DFT results

formula, symmetry, functional, remark, E_form [eV atom⁻¹], measured
O9Sr3Ti2Zr, "P4/mmm, no. 123", LDA, doubtful: it includes the strain energy of another functional's geometry, -3.56, -
W3MoGeSi7, Pmm2, PET-MAD-S 1.6 (machine-learned potential), -, -0.29, -
MoCrO6, Amm2, r2SCAN+rVV10, -, -1.78, -
ZrTiNb2N4, R3m, optB88-vdW, doubtful: it includes the strain energy of another functional's geometry, -1.55, -
AlGa4InSb6, "R3, no. 146", r2SCAN+D4, -, -0.20, -
CuMnP, "P4/nmm, no. 129", PBE, -, -0.26, -
Cl2CsCu, "Cmcm, no. 63", PBE, -, -1.21, -
PtSe4Sn, "C2/m, no. 12", PBE+D3(BJ), -, -0.37, -
ZrS2, P42/nmc, PBE+D2, doubtful: it includes the strain energy of another functional's geometry, -1.31, "ZrS2 (trigonal, P-3m1): formation enthalpy = -569 kJ/mol"
ReSnTe4, "P-6m2, no. 187", rev-vdW-DF2, -, 0.14, -
hexagonal BiNa3, "P63/mmc, no. 194", PBE, -, -0.39, formation enthalpy = -190.5 kJ/mol
MoSi6Ta2, "I4/mmm, no. 139", MACE-MPA-0 (machine-learned potential), -, -0.45, -
LaYAl2O6, P-3m1, PBE, -, -3.16, -
MoTiC2, P3m1, LDA, doubtful: it includes the strain energy of another functional's geometry, -0.09, -
SSeW, "P-6m2, no. 187", r2SCAN+rVV10, doubtful: it includes the strain energy of another functional's geometry, -0.77, -
Hf4MoN5, "R-3m, no. 166", PBEsol, doubtful, -1.65, -